Computed values

Al₃BP₂As₂ (Pmm2, no. 25) was studied in TASK, where its computed largest gap near EF equals 1.334 eV and its computed electronic gap between occupied and empty levels equals 1.334 eV. Within BEEF-vdW, a (110) slab of CaLa₄Ag₅ (P4/mmm, no. 123) (10.5 Å film) is found to have an average DOS within approximately ±0.2 eV of the Fermi level of 1.137 states/eV per atom. Within DFT (r2SCAN), Hf substituting for Mg in zinc-blende MgSe (F-43m) (1 in 27) is found to have a substitutional energy of 3.19 eV. Within DFT (LDA), In8Al8S15I (Cm) is found to have an average DOS within approximately ±0.4 eV of the Fermi level of 0.056 states/eV per atom. A two-dimensional (2D) nanosheet of beta-As₂Te₃ (R3̄m, no. 166) (1 layer) was studied in DFT (LDA), where its cleavage energy Ecl equals 0.35 J/m^2. Within DFT (LDA), InSiTe₃ (P3̄1m, no. 162) is found to have an atomic volume of 29.1 Å³ per atom. NbRuAu (Cmcm, no. 63) was studied in MS-B86bl, where its average DOS within approximately ±0.2 eV of the Fermi level equals 0.458 states/eV per atom. Substitutional Sn on the In site (site 1 of 4) in In₄GaAlSb₆ (C2, no. 5) (1 in 12) was studied in DFT (LDA), where its average DOS within approximately ±0.4 eV of the Fermi level equals 0.416 states/eV per atom. Within DFT-PBEsol, TiNi2Si6 (C2/m) is found to have an atomic volume of 13.9 Å³ per atom. Within PET-OMat-S (machine-learned potential), K3AgAu2As2 (C2/m) is found to have an E_f of -0.46 eV/atom. Within r2SCAN+rVV10, Ti₃FeCo₂ (P4/mmm, no. 123) (remark: doubtful) is found to have a net magnetization of 0.30 μB per atom. Li₂Mg₂BiAs (P4̄m2, no. 115) was studied in DD-r2SCANH, where its computed energy gap equals 1.35 eV. Zr₈Ge₂C₃N₃ (P3̄m1, no. 164) was studied in DFT (r2SCAN), where its length of lattice vector a equals 3.307 Å and its unit cell dimension c equals 24.28 Å. Substitutional Re on the Mo site in TaMoSi (P6̄2m, no. 189) (1 in 9) was studied in r2SCAN+rVV10, where its average DOS within approximately ±0.4 eV of the Fermi level equals 0.294 states/eV per atom. Substitutional Y on the Ti site in TiGeSe₆ (P1̄, no. 2) (1 in 4) was studied in HSE06+D3(BJ) (remark: doubtful), where its M_tot per cell equals 0.500 μ_B and its max. atomic spin moment ms equals 0.096 μ_B. Within DFT-PBEsol, a neutral vacant Mn site in MoMnF₅ (C2/c, no. 15) (28-atom cell, from the pure elements) (remark: doubtful) is found to have an E_f of 0.44 eV.